crystal	symmetry	case	functional	result
Cs₂AgInBrCl₅	#107	-	MACE-MPA-0 (machine-learned potential)	shear modulus (Hill average) 8.34 GPa; Young's modulus (Hill average) 22.19 GPa; highest zone-centre vibration of the computed cell 252.9 cm⁻¹; energy of mixing from Cs2AgInBr6 and Cs2AgInCl6 in the Fm-3m structure 3.008 meV/atom; Poisson's ratio (Hill average) 0.330; longitudinal speed of sound in a polycrystal 2.893 km/s
NbSe₂	#194	two-dimensional crystal, 2-layer-thick film	DFT (PBEsol)	density of states within about 0.2 eV of the Fermi level 0.847 states/eV per atom
WC-type MoN	-	molybdenum-site tungsten, 5.56% W-doped	DFT (LDA)	density of states within about 0.4 eV of the Fermi level 0.554 states/eV per atom
Cu₂CdSiSe₄	#82	cadmium-site indium, 1/4 substitution	SevenNet-l3i5+D3(BJ) (machine-learned potential)	substitution energy 0.18 eV